Relaxed structures from a DFT study of the reaction Cu(hfac)(cod)* → Cu(cyclo[CCH2CH2CHCHCH2CH2CH])(hfac)* + H* on Al-terminated θ-CuAl2(001) precovered with 1.6 hfac per nm²

They can include metastable forms and reference structures, such as a clean host or a free molecule. Learned potentials proposed many of the starting structures, and made any amorphous part.

A slab (Al80C15Cu30F18H3O6), relaxed in rev-vdW-DF2 with the first 60 atoms held:
152
Lattice="13.5152 0 0 0 13.5152 0 0 0 27.5" pbc="T T F"
Al 2.275 0.068 6
Al 5.474 0.428 6
Al 13.447 2.275 6
Al 3.131 2.635 6
Al 7.681 2.771 6
Al 10.88 3.131 6
Al 5.338 4.978 6
Al 8.537 5.338 6
Al 13.087 5.474 6
Al 2.771 5.834 6
Al 10.744 7.681 6
Al 0.428 8.041 6
Al 4.978 8.177 6
Al 8.177 8.537 6
Al 2.635 10.384 6
Al 5.834 10.744 6
Al 10.384 10.88 6
Al 0.068 11.24 6
Al 8.041 13.087 6
Al 11.24 13.447 6
Cu 0 0 7.218
Cu 9.461 1.352 7.218
Cu 5.406 2.703 7.218
Cu 1.352 4.055 7.218
Cu 10.812 5.406 7.218
Cu 6.758 6.758 7.218
Cu 2.703 8.109 7.218
Cu 12.164 9.461 7.218
Cu 8.109 10.812 7.218
Cu 4.055 12.164 7.218
Al 3.987 0.924 8.435
Al 7.186 1.284 8.435
Al 11.736 1.419 8.435
Al 1.419 1.779 8.435
Al 9.393 3.627 8.435
Al 12.591 3.987 8.435
Al 3.627 4.122 8.435
Al 6.826 4.482 8.435
Al 1.284 6.33 8.435
Al 4.482 6.69 8.435
Al 9.033 6.826 8.435
Al 12.232 7.186 8.435
Al 6.69 9.033 8.435
Al 9.889 9.393 8.435
Al 0.924 9.529 8.435
Al 4.122 9.889 8.435
Al 12.096 11.736 8.435
Al 1.779 12.096 8.435
Al 6.33 12.232 8.435
Al 9.529 12.591 8.435
Cu 0 0 9.653
Cu 9.461 1.352 9.653
Cu 5.406 2.703 9.653
Cu 1.352 4.055 9.653
Cu 10.812 5.406 9.653
Cu 6.758 6.758 9.653
Cu 2.703 8.109 9.653
Cu 12.164 9.461 9.653
Cu 8.109 10.812 9.653
Cu 4.055 12.164 9.653
Al 5.004 8.215 10.738
Al 2.306 0.063 10.77
Al 5.495 0.448 10.774
Al 13.404 2.273 10.79
Al 3.131 2.622 10.815
Al 7.698 2.806 10.819
Al 10.869 3.137 10.791
Al 5.378 5.001 10.837
Al 13.069 5.492 10.814
Al 2.797 5.868 10.819
Al 0.398 8.022 10.758
Al 5.871 10.749 10.834
Al 10.369 10.885 10.779
Al 8.025 13.127 10.757
Al 8.56 5.335 10.903
Al 10.691 7.65 10.873
Al 8.19 8.521 10.862
Al 0.016 11.246 10.911
Al 11.284 13.418 10.87
Al 2.589 10.445 10.973
Cu 9.523 1.391 12.127
Cu 5.368 2.76 12.093
Cu 1.371 4.081 12.133
Cu 10.761 5.354 12.126
Cu 12.025 9.437 12.124
Cu 8.107 10.822 12.119
Cu 0.087 13.502 12.079
Cu 6.877 6.646 12.177
Cu 2.647 8.206 12.166
Cu 4.151 12.124 12.159
Al 1.535 1.799 13.043
Al 3.618 4.356 13.034
Al 4.529 9.757 13.015
Al 6.477 12.588 13.022
Al 9.561 12.662 12.998
Al 4.124 0.934 13.124
Al 12.664 3.851 13.059
Al 1.11 6.424 13.051
Al 4.523 6.871 13.106
Al 0.72 9.511 13.121
Al 12.115 7.18 13.196
Al 11.838 1.194 13.331
Al 7.294 1.639 13.262
Al 7.048 8.833 13.332
Al 2.08 12.623 13.356
Al 10.096 3.377 13.46
Al 6.334 4.561 13.521
Al 10.109 10.174 13.483
Al 12.323 11.795 13.475
Al 9.109 6.59 13.784
O 7.498 3.27 14.259
O 0.226 10.864 14.425
O 10.862 7.001 14.632
O 8.413 8.237 14.569
O 12.155 13.3 14.751
C 8.712 3.702 14.955
C 1.25 11.722 15.049
O 6.208 5.34 15.228
C 9.26 9.291 15.189
F 2.553 9.721 15.236
C 8.575 5.153 15.438
F 7.179 10.488 15.397
F 8.918 1.496 15.848
C 11.019 7.677 15.822
C 13.049 13.452 15.78
C 7.299 5.593 15.852
C 2.124 10.832 15.919
C 0.685 12.775 15.927
C 8.377 10.232 16.012
H 9.382 5.412 16.134
C 10.293 8.762 16.104
F 12.425 2.174 16.231
C 8.811 2.815 16.196
F 13.293 7.126 16.247
F 9.002 11.422 16.203
F 3.225 11.495 16.343
C 12.605 0.944 16.809
C 12.026 7.071 16.759
F 6.317 7.553 16.787
H 1.284 13.028 16.803
F 9.89 3.136 16.939
F 7.719 2.904 17.002
F 11.759 5.753 16.971
F 1.486 10.358 17.018
C 7.091 6.487 17.081
H 10.462 9.275 17.051
F 8.058 9.766 17.243
F 11.418 0.593 17.358
F 8.257 6.929 17.596
F 13.495 1.104 17.809
F 6.459 5.77 18.038
F 12.048 7.693 17.953
